| Crystal | Symmetry | Case | measured | Functional | Remark | Result |
|---|---|---|---|---|---|---|
| rhombohedral LuAlB2O6 | R-3, #148 | +2.4% (0001) biaxial strain | - | MACE-MPA-0 (machine-learned potential) | - | strain energy Es 14.53 meV atom⁻¹; average in-plane normal stress (+ tensile, − compressive) 9.838 GPa |
| tetragonal Rh2CoGe | I4/mmm, #139 | - | - | PET-OMat-S (machine-learned potential) | - | cell volume per atom 13.4 Å^3/atom |
| cubic ZrOs2Sn | Fm-3m, #225 | - | - | optB86b-vdW | - | hole effective mass (harmonic mean over directions) 0.133 m0; shear modulus (VRH average) 87.03 GPa; isotropic Young's modulus in the Voigt–Reuss–Hill (VRH) scheme 231.7 GPa; C11 307.9 GPa; C12 189.0 GPa |
| rock-salt CdTe | Fm-3m | - | - | PBEsol | - | near-Fermi-level density of states (DOS, window half-width ≈ 0.2 eV) 0.470 states/eV per atom; mean Fermi speed 5.902 10⁵ m/s |
| orthorhombic Cu2CdSiSe2Te2 | Fmm2, #42 | - | - | r2SCAN | - | average electron effective mass 0.10 m0 |
| MnP-type palladium monogermanide | Pnma, #62 | -3.6% biaxial (001) strain at constant perpendicular cell length | - | WC | - | near-Fermi-level density of states (DOS, window half-width ≈ 0.2 eV) 0.247 states/eV per atom |
| rhombohedral Sc2GeAt2 | R-3m, #166 | -2% (0001) biaxial strain | - | OFR2 | - | near-Fermi-level density of states (DOS, window half-width ≈ 0.2 eV) 0.143 states/eV per atom |
| triclinic CaZrSiGeO7 | P1, #1 | - | - | r2SCAN | - | cell volume per atom 13.0 Å^3/atom |
| AgMnTiS4 | Imma | -3% biaxial strain in the (001) plane | - | PBEsol | - | near-Fermi-level density of states (DOS, window half-width ≈ 0.4 eV) 0.473 states/eV per atom; highest spin magnetic moment among all atomic sites 3.011 Bohr magnetons; strain energy Es 7.894 meV atom⁻¹; average in-plane normal stress (+ tensile, − compressive) -2.358 GPa |
| monoclinic Na2CdSnSSe3 | Cm, #8 | - | - | SCAN0 | - | computed Eg^dir 2.954 eV |
| hexagonal Ti4InSnC2 | P-6m2, #187 | - | - | RPA@r2SCAN | - | ΔHf -0.75 eV per atom |
| hexagonal Pd5Pt | P-62m, #189 | in the unit cell of Pd5Ni | - | r2SCAN | - | C33 352.8 GPa; C44 35.57 GPa; polycrystalline Poisson's ratio ν (Hill average) 0.417; longitudinal wave velocity of the polycrystalline aggregate 4.645 km/s; polycrystalline shear wave velocity 1.753 km/s; Debye temperature from elastic constants 243.2 K |
| tetragonal NaPdTl2F6 | I4/mmm, #139 | - | - | SevenNet-0 (machine-learned potential) | - | lowest Γ-point phonon frequency excluding acoustic modes (imaginary reported as negative) -35.40 cm⁻¹ |
| Mo2RhAg5 | Amm2 | - | - | r2SCAN | - | ΔHf 0.59 eV per atom |
| monoclinic PdCo2Sn4 | C2/m, #12 | - | - | PBEsol | - | cell volume per atom 18.2 Å^3/atom |
| monoclinic Be4Mg2SeTe5 | Cm, #8 | - | - | LAK | - | computed Eg^dir 2.837 eV |
| carbon dioxide phase III | - | +2.4% axial strain in the [100] direction | - | r2SCAN+D3(BJ) | - | hole effective mass (harmonic mean over directions) 2.794 m0; strain energy Es -0.025 meV atom⁻¹; uniaxial stress (tension positive) 0.370 GPa |
| tetragonal Mo3Ga2 | P4/mbm, #127 | - | - | WC | doubtful: it includes the strain energy of another functional's geometry | ΔHf 0.07 eV per atom |
| tetragonal HfIrSb | P42/mmc, #131 | - | - | r2SCAN+SOC | - | near-Fermi-level density of states (DOS, window half-width ≈ 0.4 eV) 0.424 states/eV per atom |
| orthorhombic Mo2PtCo5 | Amm2, #38 | - | - | LDA | - | near-Fermi-level density of states (DOS, window half-width ≈ 0.2 eV) 1.040 states/eV per atom; near-EF spin polarization -7.67 %; highest spin magnetic moment among all atomic sites 0.359 Bohr magnetons |
| monoclinic Ba4Sn2SO7 | C2/m, #12 | - | - | r2SCAN | doubtful | hole effective mass (harmonic mean over directions) 1.016 m0 |
| hexagonal antimony selenide bromide | P63mc, #186 | - | SbSeBr (SbSI type, Pnma): band gap 1.84 eV | GW (G0W0@PBE) | - | computed electronic band gap 1.39 eV |
| orthorhombic Ba3BiAs4 | Immm, #71 | - | - | r2SCAN+SOC | doubtful: it includes the strain energy of another functional's geometry | ΔHf -1.01 eV per atom |
| trigonal RuGe4 | P3121, #152 | - | - | r2SCAN+rVV10 | - | ΔHf -0.03 eV per atom |